Calculations on cubic MnFeGa4O8 [F-43m, cubic] (-3.6% uniaxial strain along [110], other dimensions held) with DFT-PBEsol (remark: not the ground state) yield an average nearest-neighbor distance of 1.970 Å, a shortest O–neighbor distance in the first coordination shell of 1.957 Å and a maximum first-shell O–neighbour separation r_max of 2.004 Å. Calculations on hexagonal ordered Mo0.5W0.5N [P-6m2, hexagonal] (+2.4% biaxial strain in the (10-10) plane, other dimensions held) with DFT-PBEsol yield an average nearest-neighbor distance of 2.172 Å, a shortest W–neighbor distance in the first coordination shell of 2.149 Å and a maximum first-shell W–neighbour separation r_max of 2.225 Å. With DFT-PBEsol, we obtain for tetragonal SnO2 [P42/mnm, tetragonal] (on the lattice of BiO2) an average nearest-neighbor distance of 2.222 Å and a Sn-site bond length averaged over the 6 nearest neighbours of 2.233 Å. Calculations on tetragonal ordered Hf0.5Zr0.5O2 [I41/a, tetragonal] (+1.5% uniaxial strain along [001], other dimensions held) with DFT (r2SCAN) yield an average nearest-neighbor distance of 2.047 Å, a shortest O–neighbor distance in the first coordination shell of 2.041 Å and a maximum first-shell O–neighbour separation r_max of 2.079 Å. Calculations on monoclinic TaWMoSi6 [Cm, monoclinic] (+4.5% shear strain between [100] and [010]) with DFT-PBEsol yield an average nearest-neighbor distance of 2.575 Å, a shortest W–neighbor distance in the first coordination shell of 2.574 Å and a maximum first-shell W–neighbour separation r_max of 2.671 Å. Calculations on rhombohedral K4HgCS [R3m, rhombohedral] (+2% biaxial strain in the (0001) plane, other dimensions held) with DFT-PBEsol yield an average nearest-neighbor distance of 2.711 Å, a shortest Hg–neighbor distance in the first coordination shell of 1.997 Å and a maximum first-shell Hg–neighbour separation r_max of 1.997 Å. Calculations on orthorhombic ordered PbS0.75Se0.25 [Pmmm, orthorhombic] (-3.6% biaxial strain in the (001) plane, other dimensions held) with DFT (r2SCAN) yield an average nearest-neighbor distance of 2.906 Å, a shortest S–neighbor distance in the first coordination shell of 2.906 Å and a maximum first-shell S–neighbour separation r_max of 2.967 Å. Calculations on tetragonal ordered PtGe0.5Si0.5 [P4/mmm, tetragonal] (on the lattice of Ru2GeSi) with DFT-PBE yield an average nearest-neighbor distance of 2.587 Å and a Pt-site bond length averaged over the 8 nearest neighbours of 2.587 Å. With DFT-PBEsol, we obtain for orthorhombic Li4TiO4 [Cmcm, orthorhombic] (+6.75% shear strain between [001] and [010]) an average nearest-neighbor distance of 1.878 Å, a shortest O–neighbor distance in the first coordination shell of 1.820 Å and a maximum first-shell O–neighbour separation r_max of 2.144 Å. Calculations on orthorhombic HfSi2O6 [C222, orthorhombic] (+1.8% shear strain between [100] and [010]) with DFT (LDA) yield an average nearest-neighbor distance of 1.647 Å, a shortest Hf–neighbor distance in the first coordination shell of 1.914 Å and a maximum first-shell Hf–neighbour separation r_max of 1.920 Å. With DFT-PBEsol, we obtain for hexagonal AgAl4 [P-6m2, hexagonal] (+2% biaxial strain in the (11-20) plane, other dimensions held) an average nearest-neighbor distance of 2.846 Å, a shortest Ag–neighbor distance in the first coordination shell of 2.802 Å and a maximum first-shell Ag–neighbour separation r_max of 2.929 Å. With DFT (LDA), we obtain for a nanosheet of GeSc2S4 an average nearest-neighbor distance of 2.465 Å, a lattice parameter along the a axis of 3.584 Å and a Sc-site bond length averaged over the 6 nearest neighbours of 2.542 Å. With DFT-PBE, we obtain for trigonal VTa2NbN4 [P3m1, trigonal] (on the lattice of ZrTa2NbN4) an average nearest-neighbor distance of 2.002 Å and a V-site bond length averaged over the 4 nearest neighbours of 1.982 Å. With DFT (r2SCAN), we obtain for cubic RuSi [P213, cubic] (on the lattice of NiSi) an average nearest-neighbor distance of 2.304 Å and a Ru-site bond length averaged over the 7 nearest neighbours of 2.394 Å. Calculations on rhombohedral RbGeI3 (-1.5% biaxial strain in the (10-10) plane) with DFT-PBEsol (remark: doubtful: the k-mesh, or the interpolation on it, may be too coarse) yield an average nearest-neighbor distance of 3.113 Å, a shortest I–neighbor distance in the first coordination shell of 2.876 Å and a maximum first-shell I–neighbour separation r_max of 2.913 Å. With DFT-PBE, we obtain for monoclinic NaScBi2As2 [Pm, monoclinic] (on the lattice of NaScBi2Sb2) an average nearest-neighbor distance of 3.055 Å and an average first-shell bond length around the As site of 3.319 Å. Calculations on SrCaTa2O6 [I-42m] (on the lattice of SrCaRu2O6) with DFT-PBE yield an average nearest-neighbor distance of 2.096 Å and a Ta-site bond length averaged over the 6 nearest neighbours of 1.996 Å. With DFT-PBEsol, we obtain for WMo2CrN4 [P3m1] (-4.5% uniaxial strain along [0001], other dimensions held) an average nearest-neighbor distance of 2.066 Å, a shortest Cr–neighbor distance in the first coordination shell of 1.999 Å and a maximum first-shell Cr–neighbour separation r_max of 2.016 Å. Calculations on a sheet of NbMoSe4 (+2.25% biaxial strain in its plane) with DFT-PBE yield an average nearest-neighbor distance of 2.580 Å, a thickness excluding van der Waals radii of 3.317 Å, a shortest Se–neighbor distance in the first coordination shell of 2.571 Å and a maximum first-shell Se–neighbour separation r_max of 2.628 Å. Calculations on CdIn2SnO6 [P-6m2] (on the lattice of CdIn2GeO6) with DFT-PBE yield an average nearest-neighbor distance of 2.073 Å and a Sn-site bond length averaged over the 5 nearest neighbours of 2.022 Å. Calculations on tetragonal ordered Al0.75In0.25N [I4/mmm, tetragonal] (+2.4% uniaxial strain along [001], other dimensions held) with DFT-PBEsol yield an average nearest-neighbor distance of 2.082 Å, a shortest In–neighbor distance in the first coordination shell of 2.132 Å and a maximum first-shell In–neighbour separation r_max of 2.297 Å. Calculations on rhombohedral SnMgSTe [R3m, rhombohedral] (-1.5% biaxial strain in the (0001) plane, other dimensions held) with r²SCAN+rVV10 yield an average nearest-neighbor distance of 2.791 Å, a shortest Te–neighbor distance in the first coordination shell of 3.015 Å and a maximum first-shell Te–neighbour separation r_max of 3.078 Å. With PBE+D3(BJ), we obtain for monoclinic WTi3S3Se5 [Pm, monoclinic] (+2.25% biaxial strain in the (001) plane, other dimensions held) an average nearest-neighbor distance of 2.473 Å, a shortest S–neighbor distance in the first coordination shell of 2.404 Å and a maximum first-shell S–neighbour separation r_max of 2.489 Å. With DFT-PBE, we obtain for rhombohedral Ba3Al3SiGe2 [R32, rhombohedral] (+4.5% biaxial strain in the (0001) plane, other dimensions held) an average nearest-neighbor distance of 2.970 Å, a shortest Si–neighbor distance in the first coordination shell of 2.594 Å and a maximum first-shell Si–neighbour separation r_max of 2.594 Å.